Calculated properties

PET-MAD-S 1.6 (machine-learned potential) predicts that Au$_2$Ti (P4/nmm) has a B$_0$ of 129 GPa.
BEEF-vdW predicts that Y2Sc2O (P4/mmm) has a B$_0$ of 68 GPa.
DFT-PBEsol predicts that AgCo$_2$Ta (P4/mmm) has a B$_0$ of 197 GPa.
DFT-r2SCAN predicts that MoNb$_2$Ti (Fm$\bar{3}$m) has a B$_0$ of 181 GPa.
MACE-MPA-0 (machine-learned potential) predicts that AuCsMnTe$_2$ (Cmme) (remark: not the ground state) has a B$_0$ of 16 GPa.
DFT-PBEsol predicts that ScGaAlN3 (Imm2) has a B$_0$ of 228 GPa.
MACE-MPA-0 (machine-learned potential) predicts that AgGaY$_2$ (P4/mmm) has a B$_0$ of 67 GPa.
DFT-HSE06 predicts that NiY$_2$Zn (P4/mmm) has a B$_0$ of 70 GPa.
PET-MAD-S 1.6 (machine-learned potential) gives Al$_4$AsNP$_2$ (P$\bar{4}$m2) a B$_0$ of 94 GPa.
DFT-PBEsol predicts that F$_7$RbSc$_2$ (Cmmm) has a B$_0$ of 81 GPa.
DFT-r2SCAN gives Co$_4$Fe$_3$Ge$_2$ (P$\bar{3}$m1) a B$_0$ of 189 GPa.
DFT-r2SCAN gives FeAs2 (Pnnm) (at 4 GPa) a B$_0$ of 170 GPa.